First-principles data

In2CuCo (space group Fm-3m, #225) was studied in PET-OMat-S (machine-learned potential), where its lowest zone-centre optic mode frequency (negative when imaginary) equals 96.11 cm⁻¹.
Within DFT-r2SCAN, D022 NbAl3 (space group I4/mmm) (remark: without LO-TO splitting) is found to have a highest optical phonon frequency at Γ of 366 cm⁻¹.